Calculated properties

r2SCAN meta-GGA gives an In atom (bonded to 5 O; 3.94 Å from the defect) at interstitial H (charge +1; as a hydroxyl; nearest metals Ga at 2.4 Å, Ga at 2.6 Å, In at 2.7 Å, In at 2.8 Å and Ga at 2.9 Å) in amorphous InGaZnO₄ generated with a cooling rate of 270 K/ps (remark: such values missed their lab check, which had only other elements; a learned potential made the glass) a ¹¹⁵In NQCC (C_Q) of 364 MHz and an EFG tensor asymmetry of 0.14.